Relaxed structures from a DFT study of an N vacancy near the interface of Si3N4 on the polar faces of GaN

They can include metastable forms and reference structures, such as a clean host or a free molecule. Learned potentials proposed many of the starting structures, and made any amorphous part.

A periodic cell (Ga75H21N145Si50, charge -2, net moment 1 μB), relaxed in r2SCAN:
291
Lattice="11.4786 0 0 -0.4415 11.4701 0 -0.2932 -0.2245 23.9293" pbc="T T T"
H 7.278 10.323 0.022
N 10.153 1.253 0.439
N 0.024 6.677 0.492
N 9.138 4.415 0.638
N 6.97 1.978 0.779
N 3.81 2.731 0.844
N 0.73 3.594 0.818
N 6.106 4.99 0.755
N 2.152 8.877 0.831
N 10.528 9.669 0.779
N 4.288 11.099 0.779
N 1.662 0.467 0.852
N 3.029 5.767 0.865
N 8.287 7.377 0.907
N 5.245 8.079 0.898
N 7.416 10.421 1.016
Ga 8.717 2.512 1.252
Ga 10.903 4.925 1.347
Ga 10.118 7.873 1.337
Ga 9.231 11.007 1.345
Ga 0.388 1.724 1.404
Ga 5.671 3.18 1.418
Ga 7.824 5.581 1.444
Ga 4.718 6.26 1.436
Ga 1.77 7.041 1.365
Ga 0.829 10.211 1.402
Ga 6.52 0.288 1.454
Ga 3.356 0.915 1.472
Ga 2.531 4.09 1.512
Ga 3.903 9.347 1.501
Ga 6.98 8.63 1.563
N 10.859 4.957 3.21
N 8.788 2.523 3.257
N 1.684 7.103 3.341
N 10.079 7.909 3.29
N 9.224 10.987 3.315
N 6.53 0.211 3.399
N 3.475 0.956 3.409
N 0.367 1.819 3.378
N 5.632 3.268 3.369
N 7.827 5.582 3.357
N 4.773 6.315 3.399
N 3.903 9.373 3.413
N 0.814 10.15 3.366
N 2.493 3.996 3.455
N 6.983 8.635 3.463
Ga 9.177 4.304 3.948
Ga 1.676 0.487 4.013
Ga 10.118 1.291 4.032
Ga 7.011 2.011 3.969
Ga 6.077 5.038 4.027
Ga 2.979 5.784 4.032
Ga -0.082 6.651 3.979
Ga 8.339 7.356 4.006
Ga 2.114 8.87 4.028
Ga 10.527 9.684 3.986
Ga 7.463 10.45 4.017
Ga 3.87 2.747 4.052
Ga 0.641 3.671 4.134
Ga 5.213 8.081 4.066
Ga 4.345 11.164 4.064
N 7.053 1.978 5.935
N 9.18 4.289 5.898
N -0.073 6.627 5.924
N 8.342 7.351 5.944
N 10.543 9.659 5.942
N 1.75 0.397 5.967
N 10.221 1.288 5.994
N 3.968 2.697 5.987
N 6.113 5.027 5.965
N 2.972 5.684 5.99
N 5.226 8.06 5.998
N 2.151 8.836 5.974
N 7.496 10.424 5.965
N 4.386 11.127 6.005
Ga 11.083 4.704 6.301
Ga 6.595 0.205 6.6
Ga 3.491 0.932 6.627
Ga 8.822 2.501 6.574
Ga 5.708 3.232 6.594
Ga 7.889 5.559 6.553
Ga 4.745 6.248 6.602
Ga 1.713 7.036 6.582
Ga 10.104 7.882 6.588
Ga 7.011 8.626 6.567
Ga 3.908 9.345 6.613
Ga 0.832 10.126 6.623
Ga 9.274 10.963 6.61
Ga 0.625 1.851 6.698
Ga 2.467 3.791 6.68
N 11.055 4.738 8.408
N 8.792 2.48 8.536
N 7.909 5.555 8.495
N 1.743 7.067 8.532
N 10.131 7.884 8.541
N 7.016 8.617 8.516
N 6.575 0.184 8.568
N 3.479 0.947 8.598
N 5.702 3.222 8.554
N 4.813 6.274 8.553
N 3.913 9.34 8.559
N 0.847 10.129 8.604
N 9.242 10.896 8.575
N 0.424 1.682 8.694
N 2.634 4.001 8.651
Ga 9.271 4.29 9.061
Ga 6.159 5.005 9.148
Ga -0.034 6.546 9.074
Ga 8.358 7.343 9.105
Ga 5.258 8.066 9.13
Ga 10.117 1.21 9.199
Ga 7.031 1.97 9.184
Ga 3.941 2.728 9.241
Ga 0.864 3.492 9.239
Ga 3.041 5.785 9.202
Ga 2.151 8.832 9.217
Ga 7.474 10.384 9.176
Ga 4.35 11.123 9.174
Ga 1.744 0.415 9.315
Ga 10.573 9.659 9.271
N 9.234 4.33 11.013
N -0.04 6.611 11.022
N 8.365 7.369 11.027
N 6.169 4.977 11.106
N 5.268 8.035 11.075
N 4.304 11.078 11.122
N 10.083 1.226 11.151
N 7.02 1.948 11.163
N 3.933 2.739 11.209
N 3.03 5.797 11.158
N 2.165 8.818 11.184
N 7.457 10.378 11.152
N 1.761 0.417 11.324
N 0.848 3.519 11.258
N 10.583 9.727 11.317
Ga 10.983 4.855 11.639
Ga 6.511 0.137 11.708
Ga 8.802 2.559 11.679
Ga 7.905 5.609 11.684
Ga 4.823 6.241 11.698
Ga 10.117 7.881 11.704
Ga 7.019 8.576 11.693
Ga 3.951 9.264 11.741
Ga 5.708 3.217 11.783
Ga 1.688 7.035 11.799
Ga 3.539 0.953 11.861
Ga 0.369 1.704 11.856
Ga 2.622 4.044 11.915
Ga 9.154 10.981 11.86
Ga 0.947 10.087 12.014
H 0.204 1.536 13.399
N 6.108 -0.062 13.535
H 3.962 1.169 13.502
N 8.952 2.948 13.541
N 10.801 5.195 13.579
N 8.094 5.77 13.614
N 5.023 6.092 13.602
N 10.007 7.811 13.614
N 6.99 8.27 13.589
N 1.407 7.116 13.734
N 4.067 8.662 13.746
N 2.957 4.264 13.8
N 9.017 -0.007 13.949
N 5.59 3.145 13.861
H -0.005 4.531 13.989
N 1.586 9.8 13.972
H 6.556 3.376 14.116
Si 9.157 4.566 14.067
Si 8.409 7.411 14.131
H 4.274 9.604 14.115
Si 5.504 7.598 14.188
Si 4.566 4.637 14.345
Si -0.213 6.829 14.252
H 0.44 2.654 14.435
Si 5.518 1.288 14.503
Si 2.393 8.32 14.477
H 9.318 10.966 14.487
Si 6.951 11.175 14.621
Si 8.81 1.708 14.699
N 0.551 3.383 15.149
N 7.218 1.371 15.248
Si 2.175 3.89 15.258
Si 0.899 10.583 15.252
N 1.516 0.792 15.499
N 9.202 4.324 15.737
N 10.672 10.629 15.674
N 3.362 2.717 15.843
N 8.473 7.855 15.844
N 4.635 0.42 15.899
N 10.081 1.827 15.903
N 5.697 7.636 15.904
N 6.586 10.165 15.928
N -0.386 6.782 16.006
N 4.708 4.816 16.082
Si 10.607 3.447 16.16
N 2.805 8.027 16.171
Si -0.113 0.795 16.265
Si 3.014 1.155 16.278
H 9.053 5.119 16.344
N 1.951 5.24 16.392
Si 7.04 8.58 16.432
Si 9.806 7.579 16.886
Si 4.378 7.912 16.896
N 1.291 10.022 16.901
Si 5.262 10.85 16.909
H 6.395 2.022 17.029
Si 4.533 3.323 16.967
Si 0.497 5.741 17.141
Si 3.448 5.378 17.194
Si -0.363 10.193 17.296
N 4.25 9.558 17.534
N 11.065 4.2 17.601
Si 2.513 9.153 17.598
N 5.687 2.338 17.702
H 6.808 6.04 17.818
N 2.582 1.338 17.924
N 10.301 8.91 17.932
N -0.153 0.311 17.994
N 9.393 6.43 18.077
N 4.064 6.682 18.094
N 7.086 8.757 18.148
N 6.845 0.109 18.168
N 3.492 3.984 18.187
H 2.036 0.599 18.34
H 8.735 2.129 18.627
N 0.6 6.74 18.575
Si 7.92 5.987 18.779
Si 2.663 2.72 18.928
Si 7.363 10.352 18.874
Si 10.049 3.88 19.036
Si 5.904 1.266 19.14
N 9.631 2.198 19.104
N 8.341 4.419 19.318
N 2.104 8.841 19.33
Si 10.355 0.682 19.412
Si 10.561 6.507 19.362
N 8.97 10.667 19.493
Si 10.1 9.291 19.634
Si 6.492 8.119 19.713
Si 4.269 6.266 19.818
N 4.965 -0.068 19.946
N 1.285 3.02 19.949
Si 1.599 7.259 19.929
N 3.8 2.292 20.115
N 5.412 4.891 20.15
N 10.918 4.97 20.057
N 7.487 6.851 20.232
N 2.558 5.85 20.257
N 9.886 7.767 20.304
N 4.885 7.916 20.267
N 6.628 9.749 20.31
N 6.386 2.469 20.353
Si 7.096 4.036 20.42
N 2.132 0.314 20.504
Si 1.111 4.644 20.602
N -0.037 9.885 20.585
Si 1.711 10.058 20.577
Si 3.764 0.736 20.798
Si 4.881 3.36 20.752
Si 4.769 9.736 20.801
Si 1.117 1.595 21.048
N 10.979 0.931 21.121
H -0.395 10.703 21.096
N 0.697 7.364 21.529
Si 8.683 7.363 21.46
H 0.162 8.231 21.494
N 3.128 9.877 21.67
Si 7.247 10.093 21.914
N 8.355 0.28 22.145
N 7.338 4.307 22.148
N 0.759 4.831 22.302
N 9.533 6.019 22.331
N 8.19 8.74 22.3
N 4.498 3.635 22.404
N 5.516 10.149 22.396
H 7.561 0.812 22.526
N 4.061 0.942 22.473
Si 9.797 1.258 22.51
N 1.661 2.305 22.525
N 10.106 3.036 22.493
H 5.471 6.115 22.544
Si -0.173 6.247 22.631
Si 8.944 4.393 22.812
Si 5.764 4.723 22.942
Si 0.364 3.356 23.035
Si 4.04 10.831 22.966
Si 3.406 2.41 23.056
H 1.915 8.656 23.739
H 10.176 9.448 23.687
H 7.933 7.316 23.827
H 4.987 7.898 23.808

A periodic cell (Ga75H21N145Si50, charge -1), relaxed in r2SCAN:
291
Lattice="11.4786 0 0 -0.4415 11.4701 0 -0.2932 -0.2245 23.9293" pbc="T T T"
H 7.3 10.324 0.029
N 10.188 1.248 0.464
N 0.052 6.64 0.544
N 9.209 4.411 0.689
N 7.018 1.97 0.779
N 3.872 2.719 0.813
N 0.796 3.589 0.826
N 6.156 4.994 0.751
N 3.088 5.842 0.79
N 2.174 8.896 0.848
N 10.56 9.646 0.81
N 4.313 11.109 0.781
N 1.683 0.468 0.864
N 8.332 7.37 0.936
N 5.292 8.113 0.887
N 7.446 10.422 1.021
Ga 8.757 2.505 1.266
Ga 9.261 10.99 1.345
Ga 0.428 1.733 1.419
Ga 5.721 3.181 1.398
Ga 2.639 4.137 1.389
Ga 10.985 4.876 1.445
Ga 4.779 6.293 1.392
Ga 1.801 7.057 1.363
Ga 10.164 7.846 1.378
Ga 0.852 10.22 1.428
Ga 6.546 0.286 1.452
Ga 3.378 0.923 1.466
Ga 7.872 5.571 1.461
Ga 3.932 9.357 1.503
Ga 7.026 8.631 1.566
N 8.817 2.505 3.268
N 2.71 4.063 3.284
N 1.702 7.111 3.346
N 10.138 7.845 3.337
N 9.248 10.954 3.314
N 6.542 0.204 3.403
N 3.479 0.965 3.41
N 0.394 1.834 3.402
N 5.704 3.27 3.351
N 11.017 4.82 3.359
N 7.909 5.555 3.376
N 4.864 6.35 3.356
N 3.918 9.379 3.419
N 0.824 10.168 3.397
N 7.031 8.628 3.467
Ga 1.675 0.511 4.046
Ga 10.125 1.262 4.019
Ga 7.036 2.001 3.968
Ga 3.945 2.756 3.993
Ga 9.249 4.265 3.989
Ga 6.129 5.043 4.009
Ga 3.072 5.85 3.951
Ga 8.374 7.338 4.025
Ga 2.122 8.883 4.034
Ga 10.546 9.65 4.002
Ga 7.474 10.443 4.018
Ga 1.003 3.614 4.117
Ga -0.028 6.571 4.06
Ga 5.252 8.106 4.059
Ga 4.345 11.175 4.064
N 6.972 1.978 5.935
N 3.904 2.751 5.943
N 9.169 4.245 5.926
N 3.049 5.868 5.91
N 1.595 0.573 6.015
N 10.016 1.166 5.96
N 6.111 5.041 5.951
N -0.068 6.442 6.004
N 8.343 7.336 5.965
N 5.222 8.11 5.991
N 2.092 8.9 5.982
N 10.522 9.608 5.959
N 7.425 10.402 5.967
N 4.3 11.17 6.006
Ga 2.467 4.035 6.35
Ga 6.529 0.203 6.598
Ga 3.394 0.999 6.619
Ga 8.728 2.467 6.589
Ga 5.652 3.255 6.582
Ga 7.887 5.542 6.56
Ga 4.785 6.308 6.592
Ga 1.686 7.073 6.583
Ga 10.125 7.805 6.608
Ga 6.999 8.616 6.58
Ga 3.87 9.372 6.609
Ga 0.777 10.21 6.634
Ga 9.195 10.874 6.619
Ga 0.204 1.923 6.73
Ga 10.999 4.468 6.665
N 2.508 4.004 8.44
N 5.638 3.236 8.537
N 7.862 5.555 8.503
N 4.767 6.28 8.54
N 1.698 7.085 8.53
N 6.979 8.612 8.526
N 6.525 0.184 8.564
N 3.42 0.961 8.579
N 8.729 2.482 8.553
N 10.962 4.79 8.623
N 10.095 7.894 8.56
N 3.875 9.352 8.552
N 0.802 10.142 8.608
N 9.19 10.891 8.584
N 0.357 1.684 8.717
Ga 9.177 4.287 9.146
Ga 6.108 5.014 9.147
Ga 2.978 5.766 9.143
Ga -0.07 6.59 9.14
Ga 8.322 7.341 9.121
Ga 5.212 8.072 9.135
Ga 10.047 1.207 9.231
Ga 6.961 1.973 9.185
Ga 3.844 2.766 9.159
Ga 2.116 8.847 9.215
Ga 7.421 10.383 9.188
Ga 4.294 11.14 9.167
Ga 1.689 0.428 9.31
Ga 0.807 3.496 9.251
Ga 10.529 9.669 9.284
N 8.329 7.366 11.041
N 3.865 2.76 11.141
N 9.167 4.329 11.074
N 6.122 4.982 11.102
N 2.984 5.783 11.112
N -0.074 6.633 11.068
N 5.228 8.04 11.075
N 4.259 11.088 11.11
N 10.027 1.23 11.171
N 6.964 1.952 11.158
N 2.131 8.823 11.181
N 7.412 10.381 11.159
N 1.712 0.417 11.31
N 0.812 3.52 11.262
N 10.54 9.736 11.327
Ga 10.94 4.861 11.643
Ga 6.46 0.143 11.708
Ga 8.741 2.555 11.713
Ga 7.848 5.616 11.722
Ga 4.77 6.242 11.686
Ga 10.078 7.89 11.732
Ga 6.982 8.576 11.7
Ga 3.915 9.276 11.744
Ga 3.486 0.97 11.847
Ga 5.638 3.216 11.752
Ga 1.664 7.037 11.805
Ga 0.328 1.704 11.859
Ga 2.581 4.047 11.918
Ga 9.107 10.984 11.879
Ga 0.916 10.091 12.017
H 3.858 1.157 13.444
H 0.173 1.518 13.4
N 6.088 -0.041 13.539
N 8.92 2.944 13.565
N 10.777 5.192 13.587
N 8.064 5.769 13.642
N 4.992 6.096 13.589
N 9.987 7.811 13.633
N 6.974 8.273 13.594
N 1.396 7.111 13.738
N 4.048 8.669 13.744
N 5.565 3.13 13.845
N 2.942 4.261 13.794
N 9.007 -0.02 13.947
H -0.029 4.525 13.994
N 1.559 9.798 13.968
H 6.54 3.369 14.064
Si 9.135 4.565 14.086
Si 8.391 7.411 14.149
H 4.254 9.608 14.121
Si 5.485 7.599 14.188
Si 4.55 4.637 14.341
Si -0.226 6.825 14.26
H 0.434 2.648 14.446
Si 5.546 1.302 14.535
Si 2.376 8.319 14.48
H 9.304 10.952 14.493
Si 6.938 11.161 14.616
Si 8.808 1.701 14.717
N 0.543 3.383 15.153
N 7.219 1.358 15.264
Si 2.167 3.89 15.261
Si 0.887 10.584 15.256
N 1.509 0.792 15.503
N 10.662 10.63 15.684
N 3.36 2.72 15.841
N 9.196 4.324 15.755
N 4.635 0.43 15.897
N 10.078 1.825 15.914
N 5.688 7.632 15.902
N 8.464 7.85 15.859
N 6.577 10.157 15.926
N -0.389 6.781 16.014
N 4.706 4.815 16.075
Si 10.604 3.448 16.172
N 2.797 8.027 16.172
Si -0.116 0.795 16.278
Si 3.01 1.159 16.278
H 9.049 5.117 16.365
N 1.951 5.24 16.394
Si 7.031 8.574 16.441
Si 9.804 7.578 16.897
Si 4.371 7.912 16.898
N 1.287 10.02 16.901
Si 5.262 10.849 16.913
H 6.408 2.03 17.038
Si 4.536 3.323 16.967
Si 0.5 5.742 17.149
Si 3.449 5.378 17.194
Si -0.365 10.191 17.305
N 4.246 9.56 17.531
N 11.073 4.197 17.61
Si 2.508 9.154 17.602
N 5.692 2.338 17.703
H 6.816 6.037 17.838
N 2.585 1.339 17.926
N 10.303 8.907 17.944
N -0.148 0.309 18.005
N 9.401 6.428 18.09
N 4.066 6.681 18.096
N 6.859 0.105 18.166
N 3.5 3.986 18.189
N 7.087 8.755 18.154
H 2.034 0.603 18.339
N 0.611 6.737 18.586
H 8.75 2.127 18.654
Si 7.932 5.981 18.796
Si 2.674 2.719 18.931
Si 7.375 10.348 18.879
Si 5.92 1.262 19.14
N 9.647 2.195 19.128
Si 10.068 3.875 19.051
N 8.363 4.415 19.33
N 2.112 8.837 19.337
Si 10.367 0.676 19.428
Si 10.573 6.502 19.373
N 8.982 10.662 19.51
Si 10.114 9.286 19.649
Si 6.51 8.114 19.723
Si 4.285 6.263 19.819
N 4.983 -0.079 19.941
Si 1.611 7.255 19.942
N 1.302 3.017 19.96
N 3.82 2.29 20.112
N 10.934 4.966 20.073
N 5.44 4.891 20.152
N 7.508 6.85 20.25
N 2.573 5.847 20.267
N 9.907 7.76 20.32
N 4.901 7.911 20.27
N 6.648 9.744 20.32
N 6.409 2.462 20.354
Si 7.131 4.022 20.436
N 2.149 0.309 20.505
Si 1.13 4.643 20.611
N -0.022 9.881 20.598
Si 1.725 10.053 20.585
Si 4.906 3.359 20.742
Si 3.784 0.728 20.787
Si 4.788 9.728 20.805
N 10.999 0.926 21.141
Si 1.139 1.589 21.055
H -0.38 10.697 21.113
Si 8.705 7.359 21.476
H 0.174 8.223 21.519
N 0.715 7.36 21.558
N 3.146 9.869 21.676
Si 7.27 10.086 21.922
N 8.382 0.273 22.171
N 7.383 4.29 22.169
N 0.783 4.824 22.317
N 8.213 8.735 22.32
N 4.536 3.633 22.399
N 9.561 6.019 22.364
N 5.538 10.14 22.403
N 4.095 0.931 22.457
Si 9.823 1.252 22.525
N 1.693 2.297 22.529
N 10.137 3.027 22.521
H 5.516 6.115 22.542
H 7.59 0.803 22.558
Si -0.147 6.235 22.659
Si 8.988 4.389 22.845
Si 5.806 4.721 22.935
Si 3.452 2.398 23.032
Si 0.396 3.347 23.042
Si 4.063 10.826 22.963
H 10.21 9.407 23.718
H 5.038 7.961 23.798
H 1.931 8.68 23.755
H 7.994 7.306 23.855

A periodic cell (Ga75H21N145Si50, net moment 1 μB), relaxed in r2SCAN:
291
Lattice="11.4786 0 0 -0.4415 11.4701 0 -0.2932 -0.2245 23.9293" pbc="T T T"
H 7.205 10.284 0.019
N 10.144 1.215 0.421
N 0.03 6.614 0.55
N 9.18 4.395 0.69
N 1.695 0.405 0.807
N 6.978 1.962 0.807
N 0.75 3.546 0.833
N 6.128 4.969 0.778
N 2.168 8.836 0.826
N 10.533 9.618 0.774
N 4.299 11.081 0.784
N 3.823 2.708 0.851
N 3.048 5.745 0.899
N 8.298 7.339 0.932
N 5.255 8.061 0.898
N 7.402 10.39 1.004
Ga 8.727 2.491 1.249
Ga 0.394 1.642 1.309
Ga 10.13 7.823 1.348
Ga 9.22 10.953 1.299
Ga 5.675 3.164 1.423
Ga 10.948 4.855 1.427
Ga 4.745 6.244 1.428
Ga 1.78 7.014 1.373
Ga 0.839 10.163 1.37
Ga 6.522 0.265 1.451
Ga 3.367 0.89 1.452
Ga 2.552 4.06 1.496
Ga 7.844 5.545 1.475
Ga 3.913 9.328 1.492
Ga 6.991 8.6 1.559
N 0.326 1.667 3.268
N 8.783 2.5 3.268
N 10.105 7.828 3.309
N 0.81 10.103 3.346
N 9.202 10.91 3.281
N 6.525 0.193 3.404
N 3.463 0.947 3.404
N 5.626 3.257 3.385
N 10.972 4.809 3.351
N 7.877 5.533 3.395
N 4.807 6.303 3.396
N 1.692 7.083 3.354
N 3.907 9.36 3.412
N 2.507 3.982 3.457
N 6.996 8.597 3.463
Ga 1.673 0.428 3.963
Ga 10.066 1.21 3.965
Ga 6.997 1.996 3.962
Ga 0.737 3.405 4.031
Ga 9.223 4.255 4.002
Ga 6.1 5.023 4.033
Ga 3.011 5.796 3.994
Ga -0.048 6.586 4.016
Ga 8.35 7.325 4.019
Ga 2.12 8.855 4.019
Ga 10.525 9.633 3.965
Ga 7.444 10.415 4.004
Ga 3.868 2.736 4.054
Ga 5.222 8.075 4.061
Ga 4.335 11.158 4.056
N 1.682 0.474 5.938
N 10.065 1.212 5.93
N 6.991 2.009 5.933
N 10.529 9.645 5.927
N 3.831 2.795 6.005
N 9.306 4.274 5.954
N 6.143 5.038 5.973
N 3.05 5.847 5.952
N -0.042 6.588 5.958
N 8.353 7.344 5.959
N 5.233 8.112 5.994
N 2.133 8.902 5.968
N 7.449 10.418 5.956
N 4.336 11.185 5.999
Ga 0.364 1.787 6.506
Ga 6.559 0.221 6.597
Ga 3.433 0.993 6.623
Ga 8.764 2.505 6.579
Ga 5.645 3.263 6.6
Ga 11.149 4.759 6.609
Ga 7.931 5.546 6.569
Ga 4.811 6.314 6.607
Ga 1.728 7.112 6.596
Ga 10.113 7.872 6.599
Ga 7.011 8.628 6.578
Ga 3.899 9.39 6.612
Ga 0.802 10.167 6.615
Ga 9.214 10.905 6.605
Ga 2.491 4.114 6.663
N 0.398 1.769 8.524
N 8.763 2.507 8.53
N 5.673 3.247 8.548
N 7.894 5.573 8.504
N 1.729 7.107 8.539
N 10.121 7.912 8.549
N 7.008 8.637 8.521
N 6.553 0.205 8.558
N 3.452 0.982 8.575
N 2.6 4.04 8.617
N 11.008 4.797 8.565
N 4.803 6.303 8.553
N 3.9 9.37 8.551
N 0.82 10.167 8.584
N 9.223 10.92 8.563
Ga 9.218 4.307 9.124
Ga -0.04 6.614 9.143
Ga 8.346 7.363 9.122
Ga 5.245 8.098 9.143
Ga 10.102 1.246 9.165
Ga 7.001 1.988 9.186
Ga 3.912 2.759 9.231
Ga 6.14 5.027 9.16
Ga 3.029 5.828 9.22
Ga 2.14 8.88 9.222
Ga 7.451 10.41 9.185
Ga 4.323 11.155 9.175
Ga 1.705 0.469 9.255
Ga 0.848 3.526 9.258
Ga 10.553 9.69 9.28
N 8.354 7.387 11.037
N 10.079 1.255 11.113
N 9.208 4.349 11.05
N 6.151 4.994 11.111
N -0.05 6.646 11.062
N 5.254 8.059 11.079
N 4.284 11.105 11.111
N 1.719 0.443 11.243
N 7.004 1.97 11.155
N 3.908 2.764 11.184
N 3.015 5.819 11.161
N 2.152 8.847 11.179
N 7.436 10.405 11.154
N 0.836 3.532 11.252
N 10.561 9.752 11.313
Ga 6.482 0.166 11.715
Ga 8.787 2.572 11.69
Ga 10.969 4.877 11.654
Ga 7.882 5.631 11.715
Ga 4.81 6.262 11.712
Ga 10.1 7.908 11.735
Ga 7.008 8.598 11.704
Ga 5.68 3.225 11.781
Ga 1.682 7.066 11.823
Ga 3.939 9.294 11.751
Ga 3.491 0.972 11.863
Ga 0.358 1.717 11.854
Ga 2.615 4.062 11.929
Ga 9.136 11.013 11.854
Ga 0.935 10.12 12.001
H 3.74 1.11 13.443
H 0.209 1.505 13.388
N 6.108 0.001 13.548
N 8.957 2.952 13.545
N 10.801 5.206 13.587
N 8.09 5.78 13.632
N 5.023 6.105 13.607
N 10.003 7.826 13.632
N 6.99 8.287 13.595
N 1.407 7.133 13.745
N 4.065 8.685 13.745
N 2.958 4.28 13.804
N 9.032 -0.003 13.926
N 5.586 3.136 13.872
H -0.007 4.54 14.003
N 1.573 9.821 13.957
H 6.558 3.385 14.095
Si 9.158 4.575 14.079
Si 8.407 7.423 14.15
H 4.269 9.623 14.126
Si 5.502 7.614 14.197
Si -0.213 6.841 14.268
Si 4.563 4.652 14.361
H 0.453 2.658 14.453
Si 2.389 8.341 14.483
H 9.331 10.967 14.472
Si 5.61 1.33 14.582
Si 6.967 11.172 14.616
Si 8.844 1.714 14.706
N 0.556 3.399 15.15
N 7.266 1.372 15.28
Si 2.179 3.905 15.269
Si 0.897 10.597 15.252
N 1.523 0.804 15.508
N 9.207 4.325 15.746
N 10.672 10.641 15.678
N 4.662 0.457 15.905
N 10.102 1.834 15.907
N 3.371 2.736 15.851
N 5.697 7.648 15.908
N 8.472 7.857 15.858
N 6.595 10.172 15.928
N -0.385 6.786 16.018
N 4.714 4.83 16.093
Si 10.617 3.457 16.172
N 2.808 8.04 16.171
Si -0.1 0.801 16.283
Si 3.024 1.174 16.28
H 9.044 5.114 16.358
N 1.956 5.252 16.401
Si 7.042 8.586 16.444
Si 9.807 7.58 16.901
Si 4.379 7.924 16.904
N 1.291 10.024 16.896
Si 5.275 10.861 16.92
Si 4.541 3.338 16.985
H 6.427 2.058 17.071
Si 3.45 5.39 17.206
Si 0.502 5.748 17.156
Si -0.362 10.192 17.299
N 4.251 9.575 17.533
N 11.074 4.205 17.615
Si 2.513 9.164 17.604
N 5.699 2.358 17.725
H 6.81 6.039 17.841
N 2.598 1.346 17.93
N 10.306 8.91 17.942
N -0.143 0.311 18.004
N 9.397 6.429 18.091
N 4.066 6.694 18.105
N 6.856 0.116 18.177
N 3.498 3.997 18.202
N 7.087 8.762 18.156
H 2.054 0.604 18.343
H 8.743 2.132 18.644
N 0.605 6.741 18.593
Si 7.926 5.985 18.798
Si 2.673 2.725 18.939
Si 7.372 10.354 18.884
N 9.641 2.198 19.117
Si 10.06 3.88 19.053
Si 5.915 1.269 19.157
N 8.353 4.419 19.341
N 2.108 8.844 19.339
Si 10.362 0.678 19.417
Si 10.566 6.505 19.376
N 8.98 10.664 19.503
Si 10.111 9.29 19.646
Si 6.501 8.119 19.722
Si 4.277 6.271 19.83
Si 1.605 7.263 19.946
N 4.977 -0.069 19.958
N 1.295 3.021 19.964
N 3.809 2.297 20.129
N 10.926 4.97 20.079
N 5.426 4.896 20.176
N 2.565 5.854 20.276
N 7.498 6.855 20.251
N 9.9 7.764 20.321
N 4.894 7.917 20.277
N 6.638 9.748 20.32
N 6.398 2.468 20.377
Si 7.113 4.033 20.443
N 2.142 0.314 20.51
Si 1.123 4.647 20.614
N -0.028 9.883 20.601
Si 1.717 10.059 20.586
Si 3.774 0.736 20.803
Si 4.893 3.362 20.765
Si 4.779 9.731 20.807
N 10.985 0.931 21.132
Si 1.127 1.592 21.053
H -0.389 10.695 21.118
Si 8.694 7.369 21.475
H 0.163 8.227 21.529
N 0.704 7.362 21.569
N 3.136 9.871 21.679
Si 7.257 10.091 21.918
N 8.352 0.286 22.127
N 7.36 4.296 22.182
N 0.773 4.823 22.324
N 8.206 8.745 22.323
N 4.513 3.63 22.425
N 9.544 6.022 22.369
N 5.527 10.141 22.408
H 7.547 0.83 22.461
N 4.073 0.934 22.481
Si 9.792 1.254 22.488
N 1.67 2.294 22.538
N 10.115 3.03 22.517
H 5.492 6.111 22.58
Si -0.164 6.23 22.654
Si 8.966 4.391 22.842
Si 0.375 3.346 23.041
Si 5.784 4.713 22.956
Si 4.046 10.82 22.963
Si 3.42 2.4 23.056
H 1.936 8.606 23.733
H 10.163 9.372 23.682
H 7.949 7.256 23.85
H 4.999 7.885 23.807
